Computed values

formula, symmetry, case, expt., method, remark, result
tetragonal MgZnSiGeP4, I-4, -, -, r2SCAN meta-GGA, -, B_0 82 GPa
monoclinic FeTeO3F, P21/c, -, -, r²SCAN+rVV10, not the ground state, calculated bandgap energy 1.68 eV
tetragonal YCo4Sn2Ge4, I-42m, "(100) surface, thickness t = 9.8 Å", -, DFT-LDA, -, electron work function 4.56 eV
monoclinic Rb6Tl3As2P, C2, -, -, DFT (PBEsol), doubtful: the gap is so narrow that the bands may be inverted, average electron effective mass 0.38 m0
monoclinic GaAl4P2Sb3, Cm, "(010) surface, thickness t = 8.3 Å", -, HSE06 hybrid DFT, -, valence band maximum below the vacuum level 5.47 eV
AuInSn, F-43m, "(110) surface, 7.0 Å film", -, r²SCAN+SOC, -, density of states N(E) averaged over approximately E_F ± 0.2 eV 0.576 states/eV per atom
Au4Cu2Zn3, C2/m, "(010) surface, 7.6 Å film", -, r2SCAN meta-GGA, -, calculated bandgap energy 0.00 eV
tetragonal SrPd2Ge2, I4/mmm, -, "a = 4.42, c = 10.104 Å (ThCr2Si2 type, X-ray powder diffraction)", r2SCAN meta-GGA, -, cell length a 4.402 Å; c 10.28 Å; crystallographic density D_x 7.432 g/cm^3; average nearest-neighbor distance ⟨d_NN⟩ 2.697 Å; separation of the closest pair of atoms 2.525 Å
TiPd6In, P4/mmm, "Mn substituting for Ti, 1 in 4", -, r2SCAN meta-GGA, -, density of states N(E) averaged over approximately E_F ± 0.4 eV 0.599 states/eV per atom; DOS spin polarization near E_F 2.11 %; cell spin magnetic moment 4.544 μ_B; maximum atom-resolved spin moment 4.303 μ_B
tetragonal BaRh2Zn2, I4/mmm, "Cs atom occupying a Ba lattice site, 1 out of 5", -, HSE06 hybrid DFT, -, substitutional energy 2.83 eV
orthorhombic CoNiB, Fdd2, "(010) surface, thickness t = 6.9 Å", -, r2SCAN meta-GGA, doubtful: it includes the strain energy of another functional's geometry, surface energy γ 2.53 J m⁻²
tetragonal ZrVGe, I4/mmm, "(001) surface, thickness t = 14.4 Å", -, vdW-DF-C09, -, calculated bandgap energy 0.00 eV